Q: What does r²SCAN give for neutral C_{N} (site 1 of 4) in monoclinic Zr3Nb2CN4 (Cm) (cell size N_atoms = 30)?
A: The N(E) within ~0.4 eV of EF is 0.341 states/eV per atom.